First-principles data

orthorhombic ThSnH in Cmcm, #63 was studied in anisotropic Eliashberg theory in PBEsol, where its superconducting critical temperature T_c (anisotropic Migdal–Eliashberg) equals 2.6 K.
Within anisotropic Eliashberg theory in PBEsol, trigonal Ti₂NH in P3m1, #156 is found to have a superconducting critical temperature T_c (anisotropic Migdal–Eliashberg) of 0.0 K.
cubic ScIr₂Zn in Fm3̄m, #225 was studied in anisotropic Eliashberg theory in PBEsol, where its superconducting critical temperature T_c (anisotropic Migdal–Eliashberg) equals 0.0 K.
Within anisotropic Eliashberg theory in PBEsol, NiSi in Pmmn is found to have a superconducting critical temperature T_c (anisotropic Migdal–Eliashberg) of 0.0 K.
KPb2 in Fd-3m was studied in anisotropic Eliashberg theory in PBEsol, where its superconducting critical temperature T_c (anisotropic Migdal–Eliashberg) equals 2.0 K.
Within anisotropic Eliashberg theory in PBEsol, hexagonal Zr₆CuBi₂ in P6̄2m, #189 is found to have a superconducting critical temperature T_c (anisotropic Migdal–Eliashberg) of 0.2 K.
tetragonal ThSbSe in P4/nmm, #129 was studied in anisotropic Eliashberg theory in PBEsol, where its superconducting critical temperature T_c (anisotropic Migdal–Eliashberg) equals 0.0 K.
LiTaB4 in P6/mmm was studied in anisotropic Eliashberg theory in PBEsol, where its superconducting critical temperature T_c (anisotropic Migdal–Eliashberg) equals 0.0 K.
Within anisotropic Eliashberg theory in PBEsol, tetragonal germanium monophosphide in I4mm, #107 is found to have a superconducting critical temperature T_c (anisotropic Migdal–Eliashberg) of 0.1 K.
Within anisotropic Eliashberg theory in PBEsol, AuCd-type MoIr is found to have a superconducting critical temperature T_c (anisotropic Migdal–Eliashberg) of 1.3 K. In experiments on it, the superconducting temperature is 8.8 K (atomically ordered).
Within anisotropic Eliashberg theory in PBEsol, LiCoBeAl in P4mm is found to have a superconducting critical temperature T_c (anisotropic Migdal–Eliashberg) of 0.0 K.
Within anisotropic Eliashberg theory in PBEsol, tetragonal LiMoSiAs in P4/nmm, #129 is found to have a superconducting critical temperature T_c (anisotropic Migdal–Eliashberg) of 0.0 K.
LaReSi2 in Cmcm was studied in anisotropic Eliashberg theory in PBEsol, where its superconducting critical temperature T_c (anisotropic Migdal–Eliashberg) equals 0.9 K.
tetragonal BaSrHg in I4mm, #107 was studied in anisotropic Eliashberg theory in PBEsol, where its superconducting critical temperature T_c (anisotropic Migdal–Eliashberg) equals 0.0 K.
Within anisotropic Eliashberg theory in PBEsol, NaCuH3 in Pm-3m is found to have a superconducting critical temperature T_c (anisotropic Migdal–Eliashberg) of 3.4 K.
Within anisotropic Eliashberg theory in PBEsol, YIr4Cd in F-43m is found to have a superconducting critical temperature T_c (anisotropic Migdal–Eliashberg) of 14.1 K.
Within anisotropic Eliashberg theory in PBEsol, cubic LiAg₂Ge in Fm3̄m, #225 is found to have a superconducting critical temperature T_c (anisotropic Migdal–Eliashberg) of 0.3 K.
Within anisotropic Eliashberg theory in PBEsol, tetragonal LaY in I4₁/amd, #141 is found to have a superconducting critical temperature T_c (anisotropic Migdal–Eliashberg) of 9.7 K. Experiment gives LaY (phase not stated) a superconducting temperature of 1.7 K.
Within anisotropic Eliashberg theory in PBEsol, tetragonal SrRh₂SbAs in I4mm, #107 is found to have a superconducting critical temperature T_c (anisotropic Migdal–Eliashberg) of 1.9 K.
PtB in P-3m1 was studied in anisotropic Eliashberg theory in PBEsol, where its superconducting critical temperature T_c (anisotropic Migdal–Eliashberg) equals 0.0 K.
Within anisotropic Eliashberg theory in PBEsol, rhombohedral LiSn₂P₂ in R3̄m, #166 is found to have a superconducting critical temperature T_c (anisotropic Migdal–Eliashberg) of 1.6 K.
Within anisotropic Eliashberg theory in PBEsol, cubic Li₃Zn in Fm3̄m, #225 is found to have a superconducting critical temperature T_c (anisotropic Migdal–Eliashberg) of 3.6 K.
Within anisotropic Eliashberg theory in PBEsol, LuYHg2 in Fm-3m is found to have a superconducting critical temperature T_c (anisotropic Migdal–Eliashberg) of 0.6 K.
Within anisotropic Eliashberg theory in PBEsol, hexagonal columbium carbide (NbC) in P6₃/mmc, #194 is found to have a superconducting critical temperature T_c (anisotropic Migdal–Eliashberg) of 10.5 K. Measurements on NbC (Fm-3m) find a superconducting temperature of 11 K.
Within anisotropic Eliashberg theory in PBEsol, hexagonal CaAlGe in P6₃/mmc, #194 is found to have a superconducting critical temperature T_c (anisotropic Migdal–Eliashberg) of 0.0 K.
cubic ScAgHg₂ in Fm3̄m, #225 was studied in anisotropic Eliashberg theory in PBEsol, where its superconducting critical temperature T_c (anisotropic Migdal–Eliashberg) equals 0.5 K.
cubic potassium hexaboride (KB₆) in Pm3̄m, #221 was studied in anisotropic Eliashberg theory in PBEsol, where its superconducting critical temperature T_c (anisotropic Migdal–Eliashberg) equals 12.2 K.
tetragonal ThSnSb in P4/nmm, #129 was studied in anisotropic Eliashberg theory in PBEsol, where its superconducting critical temperature T_c (anisotropic Migdal–Eliashberg) equals 0.8 K.
Within anisotropic Eliashberg theory in PBEsol, hexagonal YbPdTl in P6̄2m, #189 is found to have a superconducting critical temperature T_c (anisotropic Migdal–Eliashberg) of 0.0 K.
Within anisotropic Eliashberg theory in PBEsol, tetragonal BaPtGe₃ in I4mm, #107 is found to have a superconducting critical temperature T_c (anisotropic Migdal–Eliashberg) of 0.0 K.
trigonal TiNb₂ in P3̄m1, #164 was studied in anisotropic Eliashberg theory in PBEsol, where its superconducting critical temperature T_c (anisotropic Migdal–Eliashberg) equals 14.8 K. Experiment gives TiNb2 (Im-3m) a superconducting temperature of 9.3 K.
Within anisotropic Eliashberg theory in PBEsol, tetragonal ThNb₂Si₂C in P4/mmm, #123 is found to have a superconducting critical temperature T_c (anisotropic Migdal–Eliashberg) of 1.1 K.